r²SCAN shifted to the HSE06 gap run on GaAmO3 (P63/mmc) finished: refractive index at 589 nm (across c) = 2.34, refractive index at 589 nm (along c) = 2.13
r²SCAN run on Ta4VW5 (P4/mmm) finished: nearest neighbours (V–W) = 2.71 Å, nearest neighbours (Ta–W) = 2.78 Å